DFT results

Within DFT-LDA, magnesium and germanium co-doped GaN, hexagonal BN-like polymorph with planarity enforced, 25% and 25% of cation sites respectively (stress-free, one quasi-random Ga24Mg12Ge12N48 cell) (remark: the same calculation in HSE06 missed its lab check) is found to have a calculated band gap (counting any defect levels) of 0.79 eV.
the tetragonal (P42/nmc) phase of HfO2 doped with Ag on 6.25% of cation sites, with 4.69% of the O sites vacant for charge compensation (stress-free, one quasi-random Hf30Ag2O61 cell) was studied in HSE06 on r²SCAN+rVV10 geometries (remark: not checked against measurements; the tetragonal cell is distorted, and is tetragonal only on average), where its calculated band gap (counting any defect levels) equals 4.34 eV.
Within HSE06 on r²SCAN+rVV10 geometries, polar orthorhombic (Pca21) ZrO2 with Ce on 12.5% of the cation sites (clamped to the polar phase's (111) plane at +2% biaxial strain, in its own lowest orientation, one quasi-random Zr28Ce4O64 cell) (remark: not checked against measurements) is found to have a calculated band gap (counting any defect levels) of 3.75 eV.
Within r²SCAN+rVV10, perovskite BaTiO3 with 6 Ba replaced by Sr and 6 Ti by Zr in a supercell of 8 formula units (one quasi-random cell, stress-free, space group Cc) (remark: not checked against measurements) is found to have a calculated band gap of 3.36 eV.
Hf0.5Zr0.5O2:Lu (Pca2₁, 6.25% cation-site substitution, 1.56% of O sites vacant for charge balance) (clamped to the polar phase's (111) plane at -2% biaxial strain, in its own lowest orientation, one quasi-random Hf15Zr15Lu2O63 cell) was studied in HSE06 on r²SCAN+rVV10 geometries (remark: not checked against measurements), where its calculated band gap (counting any defect levels) equals 4.90 eV.
ZrO2:Ga (Pca2₁, 6.25% cation-site substitution, 1.56% of O sites vacant for charge balance) (clamped to the polar phase's (001) plane at +2% biaxial strain, in its own lowest orientation, one quasi-random Zr30Ga2O63 cell) was studied in r2SCAN meta-GGA (remark: not checked against measurements), where its calculated band gap (counting any defect levels) equals 4.01 eV.
Within HSE06 hybrid DFT, monoclinic (P21/c) Hf0.5Zr0.5O2 with Sc on 3.12% of cation sites and H on 1.56% of anion sites (stress-free, one quasi-random Zr16Hf15ScO63H cell) (remark: not checked against measurements) is found to have a calculated band gap (counting any defect levels) of 5.47 eV.
Within HSE06 on r²SCAN+rVV10 geometries, a parallel bilayer of CdI2 in AbC BcA stacking (sites lettered from the bottom, anions in capitals) (remark: not checked against measurements) is found to have a calculated band gap of 3.20 eV.
Ti-doped Pbcn HfO2 (6.25 cat.% Ti) (clamped to the polar phase's (001) plane at +2% biaxial strain, in its own lowest orientation, one quasi-random Hf30Ti2O64 cell) was studied in r²SCAN+rVV10 (remark: not checked against measurements), where its calculated band gap (counting any defect levels) equals 3.45 eV.
Sn-doped antipolar orthorhombic Pbca ZrO2 with 6.25% of the cation sites occupied by Sn (clamped to the polar phase's (111) plane at +2% biaxial strain, in its own lowest orientation, one quasi-random Zr30Sn2O64 cell) was studied in HSE06 on r²SCAN+rVV10 geometries (remark: not checked against measurements), where its calculated band gap (counting any defect levels) equals 5.07 eV.
Within HSE06 on r²SCAN+rVV10 geometries, (Li, Hf)-codoped w-GaN with Li on 12.5% and Hf on 25% of cation sites (stress-free, one quasi-random Ga30Hf12Li6N48 cell, lowest unconstrained path found for polarization reversal in 48 formula units) is found to have a calculated band gap (at the transition state) of 2.77 eV.
(In, La)-codoped w-AlN with In on 16.7% and La on 16.7% of cation sites (stress-free, one quasi-random Al32In8La8N48 cell, lowest unconstrained path found for polarization reversal in 48 formula units) was studied in HSE06 on r²SCAN+rVV10 geometries, where its calculated band gap (at the transition state) equals 2.73 eV.
Within optB86b-vdW, a single ZrS2 sheet on a polar monolayer In2Te3 substrate of the α-In2Se3 structure type (2×2 on √3×√3 cells, rotated by 30°, the polar layer strained to fit, the polar layer's dipole away from ZrS2, which lies on its sixfold side) (remark: not checked against measurements) is found to have a calculated band gap of 0.18 eV.
Hf0.5Zr0.5O2:(La,H) in the polar Pca2₁ phase, 6.25% cation-site La and 3.12% anion-site H (stress-free, one quasi-random Hf15Zr15La2O62H2 cell) was studied in DFT-LDA (remark: not checked against measurements), where its calculated band gap (counting any defect levels) equals 3.90 eV.
wurtzite AlN with Mg on 25% of the cation sites and V on 12.5% of the cation sites (stress-free, one quasi-random Al30Mg12V6N48 cell) was studied in HSE06 on r²SCAN+rVV10 geometries (remark: this method missed its lab check), where its calculated band gap (counting any defect levels) equals 1.39 eV.
Within HSE06 on r²SCAN+rVV10 geometries, polar orthorhombic (Pca21) Hf0.5Zr0.5O2 with Sr on 6.25% of the cation sites and compensating vacancies on 3.12% of the O sites ((001) film at -2% biaxial strain, one quasi-random Hf15Zr15Sr2O62 cell, lowest unconstrained path found for polarization reversal in 32 formula units) is found to have a calculated band gap (at the transition state) of 5.33 eV.